DFT results

[r2SCAN] Ag5 Nb3 (No. 11): total magnetic moment per atom = 0.00 μB/atom
[HSE06 fit to orders] Cr1 F7 O2 Tc2 (No. 15), transition: Néel: mean-field Néel temperature T_N from HSE06 energy mapping = 1667 K, Curie–Weiss temperature ΘCW from a spin-model fit to HSE06 energies of magnetic orders = -1122 K, spin-wave bandwidth (HSE06, total-energy mapping) = 288 meV
[r2SCAN+rVV10] As5 Ge2 Pt1 Sc1 (No. 1): calculated band gap = 0.00 eV
[r2SCAN+rVV10] As1 B1 Mg4 Se4 (No. 29): formation energy per atom = -1.12 eV/atom
[r2SCAN] N4 Si1 Zr2 (No. 11): formation energy per atom = -1.57 eV/atom
[r2SCAN+rVV10] Co2GaTaS6 (P3m1) (remark: the magnetic order is undecided): total magnetic moment per atom = 0.05 μB/atom
[diffusion Monte Carlo on cohesion (with LDA's fixed nodes)] LiAsF6 (R-3): cohesive energy E_coh from diffusion quantum Monte Carlo = 3.87 eV/atom
[r2SCAN] Ba1 Mg1 Mo1 O5 (No. 194): volumetric mass density = 4.42 g/cm3, formation energy with respect to competing phases = 364 meV per atom, cohesive energy of the solid = 5.40 eV/atom
[PBEsol] Be1 Co4 Pd6 Pt4 (No. 139): formation energy per atom = -0.13 eV/atom
[HSE06] Ag1 F12 Hg2 O2 Si2 Tl1 (No. 1): calculated minimum direct band gap = 1.76 eV, calculated Eg^SOC = 1.60 eV
[r2SCAN] La1 Rh2 (No. 191) (remark: the magnetic order is undecided): highest magnetic moment on any atom = 0.41 μ_B, magnetization = 0.00 T, abs((N_↑ − N_↓)/(N_↑ + N_↓)) at EF = 0.00 %, energy gain of the FM state over the most stable alternative spin configuration = -0.7 meV per magnetic atom
[r2SCAN+U] Ba1 Cu1 F6 Fe1 (No. 166): calculated band gap = 0.19 eV
[r2SCAN] B1 Ge2 Mn5 Si1 (No. 63): total magnetic moment per atom = 1.44 μB/atom
[r2SCAN] As1 Ge1 Ni4 (No. 62): V/N = 11.9 A^3/atom
[PBEsol+DMFT at 600 K with a fixed double counting, paramagnetic] Nb12Mn12Ge3Si5B4 (P-6), double counting: fixed, bands: pbesol, kelvin: 600: Eg (DMFT, paramagnetic) = 0.0 eV, m*/m_band (DMFT) = 2.17, Sommerfeld coefficient γ per formula unit from DMFT = 113.3 mJ/(mol K²), largest long-lived local moment of the paramagnet along a single axis from dynamical mean-field theory = 1.02 μ_B, max. local √⟨m_z²⟩ (DMFT) = 2.29 μ_B
[r2SCAN] FeRu2RhAl5 (Cmcm): volumetric mass density = 6.87 g/cm3, formation energy with respect to competing phases = 62 meV per atom, cohesive energy of the solid = 5.24 eV/atom, N(EF) = 0.28 per eV per atom
[r2SCAN] Al5 Co1 Fe4 (No. 83), (130) surface plane: specific surface energy = 2.12 J/m2
[r2SCAN] Nb1 Ni2 Pd9 (No. 164): bulk modulus K = 187 GPa
[r2SCAN+rVV10] Cu2 Ge2 Mo1 Te5 (No. 2): formation energy per atom = -0.11 eV/atom
[r2SCAN] Fe2 Pd1 Ru1 (No. 225), (110) surface plane: workfunction = 4.80 eV
[r2SCAN] V2Mn3Ga (P-3m1): highest magnetic moment on any atom = 3.07 μ_B, magnetization = 0.62 T, abs((N_↑ − N_↓)/(N_↑ + N_↓)) at EF = 0.00 %
[LDA] Co3 Ni4 Pt1 (No. 123), (100) surface plane: workfunction = 5.23 eV
[r2SCAN] Ag1 Rh1 Te2 (No. 160): first-step mass gain due to S uptake = 2.8 %
[r2SCAN] Ga1 Mn1 N2 (No. 122): V/N = 11.5 A^3/atom
[r2SCAN] Sn1 V6 Zn1 (No. 25), no spin: formation energy per atom = 0.06 eV/atom
[r2SCAN+U+rVV10] F7 Mo1 Se1 (No. 2): highest magnetic moment on any atom = 1.75 μ_B, magnetization = 0.00 T, energy gain of the FM state over the most stable alternative spin configuration = -1 meV per magnetic atom
[r2SCAN+rVV10] As4 In1 La1 Mg3 (No. 160): total magnetic moment per atom = 0.00 μB/atom
[r2SCAN+rVV10] Ag1 Ga1 Sn7 (No. 215): bulk modulus K = 48 GPa
[r2SCAN+U] Cr2 Mo5 O12 Y1 (No. 146): total magnetic moment per atom = 0.15 μB/atom
[r2SCAN] N2 Nb3 (No. 182): V/N = 12.7 A^3/atom
[r2SCAN] Heusler Co2MnSi, (331) surface plane: workfunction = 4.34 eV
[r2SCAN] Cr1 Mo1 N5 Sc2 (No. 10): V/N = 10.3 A^3/atom